{"formula": "ordered SnSe0.75S0.25", "sg": "Cm, monoclinic", "xc": "DFT (r2SCAN)", "volume [Å³ per atom]": 33.3}
{"formula": "Mg3Zn2Se2Te3", "sg": "R3m, rhombohedral", "case": "+1% equibiaxial strain in (10-10)", "xc": "DFT-PBEsol", "energy relative to the unstrained cell [meV/atom]": 1.293, "mean in-plane stress, positive in tension [GPa]": 0.725}